| crystal | symmetry | system | method | result |
|---|---|---|---|---|
| SnCSe4 | C2/m, #12 | - | PBEsol | lattice constant a 10.70 Å; lattice constant b 6.356 Å; lattice constant c 8.531 Å; density 5.179 g/cm³; mean distance to the nearest neighbour 2.154 Å; β of the conventional cell 99.31 ° |
| GaAlN2 | P3m1 | -0.75% uniaxial strain along [11-20] | LDA | lattice constant a 3.124 Å; lattice constant c 5.067 Å; density 4.860 g/cm³; mean distance to the nearest neighbour 1.894 Å; shortest distance from Ga to its first shell of neighbours 1.916 Å; longest distance from Ga to its first shell of neighbours 1.943 Å |
| ordered GaP0.8As0.2 | R3m, #160 | external pressure of 1 GPa | PBEsol | lattice constant a 3.864 Å; lattice constant c 47.32 Å; density 4.456 g/cm³; mean distance to the nearest neighbour 2.354 Å; shortest distance from As to its first shell of neighbours 2.396 Å; longest distance from As to its first shell of neighbours 2.434 Å |
| RuMoGe2 | P2_1, #4 | - | r²SCAN | lattice constant a 4.918 Å; lattice constant b 4.882 Å; lattice constant c 4.934 Å; density 9.595 g/cm³; mean distance to the nearest neighbour 2.470 Å; β of the conventional cell 90.42 ° |